## cubic Pd3Cd7 (Im-3m)
SevenNet-l3i5 (machine-learned potential) results
remark: without LO-TO splitting
ω_max(Γ): 188 cm⁻¹

## rhombohedral Cd3PbS2Te2 (R3m)
MACE-MPA-0 (machine-learned potential) results
remark: without LO-TO splitting
ω_max(Γ): 219 cm⁻¹

## monoclinic Ag3CrH6 (C2/m)
PBEsol results
remark: without LO-TO splitting
ω_max(Γ): 1543 cm⁻¹

## Zr3HfSb2As2 (P-6m2)
SevenNet-0 (machine-learned potential) results
remark: without LO-TO splitting
ω_max(Γ): 191 cm⁻¹

## rhombohedral La4Pb3 (R-3)
PBEsol results
remark: without LO-TO splitting
ω_max(Γ): 117 cm⁻¹

## Al4AsSb3 (R3m)
SevenNet-l3i5 (machine-learned potential) results
remark: without LO-TO splitting
ω_max(Γ): 321 cm⁻¹

## orthorhombic Os2BC3 (Fmm2)
PBEsol results
remark: without LO-TO splitting
ω_max(Γ): 1349 cm⁻¹

## tetragonal Co4InSn2Sb (I4/mmm)
HSE06 results
remark: without LO-TO splitting
ω_max(Γ): 248 cm⁻¹